DFT-r2SCAN predicts that neutral tantalum on the tungsten site in Ta2WSi2 (tantalum tungsten silicide) (space group No. 127) (vs. pure elements, 30 atoms/cell) has a formation energy of -0.69 eV.

MACE-MPA-0 (machine-learned potential) gives ordered Mg0.4Cd0.6Se0.2Te0.8 (space group No. 160) an elastic constant C44 of 10.36 GPa, a Poisson's ratio (Hill average) of 0.341, a longitudinal speed of sound in a polycrystal of 3.303 km/s, a transverse speed of sound in a polycrystal of 1.623 km/s and an elastic Debye temperature of 166.7 K.

DFT-PBEsol predicts that Li substituting for Na in NaO3Cl (space group P213) (1 in 8) has a substitution energy of 0.06 eV.

DFT-HSE06 gives oxygen-site fluorine (next to 2 Ca and 4 Sr) in ordered Sr0.5Ca0.5O (space group No. 123) (1 out of 16) (remark: doubtful) a net spin moment of the cell of 0.000 μB and a largest spin moment on one atom of 0.000 μB.

r2SCAN+D3(BJ) gives TaPdTe2 (space group P21/c) a volume of 24.2 Å³/atom.

DFT-PBEsol gives neutral germanium on the copper site (site 2 of 2) in La2Cu3Ge (lanthanum copper germanide) (space group No. 69) (calculated in a cell of 36 atoms) a density of states within about 0.4 eV of the Fermi level of 0.679 states/eV per atom.

DFT-r2SCAN gives rubidium-site potassium in RbUO3 (rubidium uranium oxide) (space group No. 221) (1 out of 8) a substitution energy of -0.10 eV.

DFT (LDA) predicts that niobium-site titanium (site 2 of 2) in intermetallic NbRh (space group No. 51) (1 out of 12) (remark: doubtful: it includes the strain energy of another functional's geometry) has a substitution energy of -0.31 eV.

DFT (LDA) gives a neutral Cu interstitial in MgIn2Se4 (space group P-42m) (28-atom cell) a calculated widest gap near the Fermi level of 0.620 eV and a calculated gap between filled and empty levels of 0.000 eV.

DFT-PBEsol predicts that potassium-site cesium in KAg2AlF6 (potassium silver aluminum fluoride) (space group No. 148) (1 out of 4) has a substitution energy of 0.28 eV.

r2SCAN+D3(BJ) predicts that YNb2O6 (yttrium niobium oxide) (space group No. 12) has a formation energy of -3.14 eV/atom.

PET-OMat-S (machine-learned potential) gives the (110) face of intermetallic MgHf2Ir3 (space group No. 123) (d_slab = 8.9 Å) a surface energy of 1.74 J/m2.

DFT (LDA) predicts that an atomically thin sheet of Ge2Sb2Se5 (space group No. 164) (1L nanosheet) has an electron affinity of 4.78 eV.

DFT-PBEsol gives intermetallic Mn2Fe3Al3 (space group No. 71) a lattice constant a of 2.800 Å, a lattice constant b of 3.947 Å, a lattice constant c of 16.08 Å, a density of 6.699 g/cm³, a mean distance to the nearest neighbour of 2.362 Å and a mean distance from Mn to its 14 nearest neighbours of 2.580 Å.

SOGGA gives a neutral interstitial boron atom in intermetallic NbFe2Pd9 (space group No. 123) (calculated in a cell of 48 atoms) (remark: not the ground state) a density of states within about 0.4 eV of the Fermi level of 0.829 states/eV per atom, a spin polarisation near the Fermi level of -47.44 %, a net spin moment of the cell of 34.29 μB and a largest spin moment on one atom of 3.352 μB.

r2SCAN+rVV10 gives iridium-site rhodium in intermetallic IrPt3 (space group No. 221) (1 out of 8) a substitution energy of -0.44 eV.

SCAN gives a neutral sodium self-interstitial in ordered Cs0.5Rb0.5NaSe (space group No. 99) (calculated in a cell of 24 atoms) a calculated widest gap near the Fermi level of 2.373 eV and a calculated gap between filled and empty levels of 0.000 eV.

PET-MAD-S 1.6 (machine-learned potential) gives a neutral indium vacancy (site 4 of 4) in In7As5Sb2 (space group No. 119) (vs. pure elements, 28 atoms/cell) a formation energy of 3.92 eV.

DFT-r2SCAN gives Si substituting for C in Ta2CN (space group P-6m2) (1 in 8) a density of states within about 0.4 eV of the Fermi level of 0.529 states/eV per atom.

TPSS gives AgBC4P2N2 (space group No. 35) a volume of 23.2 Å³/atom.

DFT-PBEsol gives the (001) face of Ba2CuP2O8 (space group No. 12) (d_slab = 13.2 Å) (remark: not the ground state) an electron affinity of 4.53 eV.

DFT-r2SCAN gives a neutral zinc vacancy (next to 4 Ni and 8 Zn) in intermetallic NiAuZn6 (space group No. 123) (calculated in a cell of 32 atoms) a density of states within about 0.4 eV of the Fermi level of 0.277 states/eV per atom.

DFT-HSE06 predicts that a neutral Sc-on-Ag antisite (next to 5 Ag, 3 Sc and 2 Y) in YScAg4 (space group Cmmm) (36-atom cell, from the pure elements) (remark: doubtful: it includes the strain energy of another functional's geometry) has a formation energy of 1.34 eV.

DFT-PBEsol gives intermetallic TiPt (space group No. 123) a formation energy of -0.93 eV/atom.